Tl2GeI4 (P21212) by DFT-r2SCAN → formation energy -0.55 eV per atom
MgZr₂N₂I₄ (C2/m, #12) by DFT-r2SCAN → electronic permittivity 5.39